First-principles data

Crystal & Space group & System & Functional & Remark & ΔEf [eV] \\
\hline
Sn8Ge7Si & P3m1 & neutral Sn interstitial, 48-atom cell, from the pure elements & DFT-LDA & doubtful: it includes the strain energy of another functional's geometry & 1.85 \\
Hf4InGa & P4/mcc & neutral In interstitial, 24-atom cell, from the pure elements & GGA-PBEsol & - & 3.23 \\
Mg2La3In4 & C2/m & Vac(Mg)⁰, 36-atom cell, from the pure elements & r2SCAN meta-GGA & - & 1.20 \\
V12Ga3Sn & Pmmm & neutral V-on-Ga antisite (site 2 of 2), 32-atom cell, from the pure elements & MS-B86bl & doubtful: it includes the strain energy of another functional's geometry & 0.50 \\
GaAl7P4As4 & P1 & Vac(Al)⁰ (site 6 of 7), 32-atom cell, from the pure elements & MACE-MPA-0 (machine-learned potential) & - & 3.54 \\
WMo2C3 & P-62m & Mo(W)⁰, 36-atom cell, from the pure elements & GGA-PBEsol & - & 0.04 \\
Nb4GeC2Sb & P-6m2 & Vac(C)⁰, 32-atom cell, from the pure elements & MACE-MPA-0 (machine-learned potential) & - & 1.72 \\
Hf2Zr2NbS10 & P3m1 & Vac(Zr)⁰ (site 1 of 2), 45-atom cell, from the pure elements & HSE06+D3(BJ) & doubtful: it includes the strain energy of another functional's geometry & 8.02 \\